Calculated properties

Compound, Symmetry, Method, Result, lab value
Na2AgI4, Cm, r²SCAN, mass per unit volume 4.32 g cm⁻³; energy above the convex hull of competing phases 20 meV/atom; cohesion energy 2.35 eV/atom, -
BaPd2P2, P4/mmm, r²SCAN+rVV10, mass per unit volume 6.66 g cm⁻³; energy above the convex hull of competing phases -10 meV/atom; cohesion energy 4.55 eV/atom; Fermi-level density of states 0.20 per eV per atom, -
Cs4SrMnSe4, I222, GGA-PBE, mass per unit volume 3.95 g cm⁻³; energy above the convex hull of competing phases 58 meV/atom; cohesion energy 3.06 eV/atom, -
PbTa3S6, P63/mcm, r²SCAN, mass per unit volume 7.18 g cm⁻³; energy above the convex hull of competing phases -64 meV/atom; cohesion energy 5.63 eV/atom; Fermi-level density of states 0.26 per eV per atom, -
Tl2AgAsS4, #15, r²SCAN+rVV10, mass per unit volume 5.78 g cm⁻³; energy above the convex hull of competing phases 36 meV/atom; cohesion energy 3.17 eV/atom, -
KCu4Sb2Se2, #123, r²SCAN+rVV10, mass per unit volume 6.21 g cm⁻³; energy above the convex hull of competing phases 229 meV/atom; cohesion energy 3.29 eV/atom; Fermi-level density of states 0.32 per eV per atom, -
CsBiO2, #15, r²SCAN+rVV10, mass per unit volume 6.62 g cm⁻³; energy above the convex hull of competing phases -28 meV/atom; cohesion energy 3.76 eV/atom, -
Er2Cl3, #12, vdW-DF3-opt2, mass per unit volume 6.01 g cm⁻³; energy above the convex hull of competing phases -44 meV/atom, -
RbZn2SbAs, P4/mmm, r²SCAN+rVV10, mass per unit volume 5.31 g cm⁻³; energy above the convex hull of competing phases 6 meV/atom; cohesion energy 2.41 eV/atom; Fermi-level density of states 0.17 per eV per atom, -
Ba3Pb2O7, I4/mmm, r²SCAN, mass per unit volume 7.68 g cm⁻³; energy above the convex hull of competing phases 6 meV/atom; cohesion energy 4.72 eV/atom, -
Co2(OH)F3, #164, r²SCAN+rVV10, mass per unit volume 4.54 g cm⁻³; energy above the convex hull of competing phases 2 meV/atom; cohesion energy 4.40 eV/atom, -
BaGe6, Im-3m, r²SCAN, mass per unit volume 5.36 g cm⁻³; cohesion energy 3.72 eV/atom; Fermi-level density of states 0.277 per eV per atom, -
lithium orthogermanate, #63, GGA-PBE, mass per unit volume 3.07 g cm⁻³; cohesion energy 4.50 eV/atom, -
C3H2N2S, #1, r²SCAN+D4, mass per unit volume 1.39 g cm⁻³; energy above the convex hull of competing phases 383 meV/atom, -
CsCu2Cl3, #63, r²SCAN, mass per unit volume 3.93 g cm⁻³; energy above the convex hull of competing phases 34 meV/atom; cohesion energy 3.23 eV/atom, -
β-cuprous iodide, #164, r²SCAN+rVV10, mass per unit volume 6.04 g cm⁻³; energy above the convex hull of competing phases 14 meV/atom; cohesion energy 2.97 eV/atom, "CuI (F-43m): density 5.63 g/cm³ (298 K), cohesive energy 2.65 eV per atom"